DFT-r2SCAN gives trigonal Pb5ZnSTe5 in P3m1, trigonal a formation energy of -0.37 eV/atom.
WC predicts that monoclinic PbHgTe2 in C2/m, monoclinic has a formation energy of -0.25 eV/atom.
PET-OMat-S (machine-learned potential) predicts that hexagonal SrGa2As2 in P6_3/mmc, hexagonal has a formation energy of -0.63 eV/atom.
DFT-PBEsol gives Pb3Hg3S2Se4 in P-3m1 a formation energy of -0.34 eV/atom.